Simulation summary

1. HfO2/SiO2/Si(001) structure with nitridation of the SiO2 layer, model's 2 O atoms bonded to one Hf and one Si in the amorphous HfO2 in a stack: PBEsol on HSE06 geometries (remark: atoms' shifts narrowly missed their lab check; one small model of the interface; includes this model's interface dipole) average initial-state O 1s XPS shift from the mean binding energy inside the amorphous SiO2 on the top side of the channel -0.13 eV, lowest O 1s binding energy shift in the initial-state approximation with respect to the average line position within the amorphous SiO2 on top of the channel -0.26 eV, maximum initial-state contribution to the O 1s chemical shift with respect to the interior average of the amorphous SiO2 on the channel's upper surface -0.01 eV
2. amorphous form of Ga2O3, 13 non-hydroxyl O atoms (those within 4 Å of the defect) at interstitial H (charge -1; as a hydroxyl; nearest metals Ga at 2.0 Å, Ga at 2.5 Å, Ga at 2.5 Å, Ga at 3.1 Å and Ga at 3.7 Å): DFT (r2SCAN) (remark: not checked against measurements; a learned potential made the glass; metals trap two of the electrons, and in HSE06 such forms are almost never as stable as charge +1; without the cell's charged background, about 0.2 eV higher per unit of positive charge) mean initial-state chemical shift in O 1s binding energy with respect to the same sites in the defect-free host -0.24 eV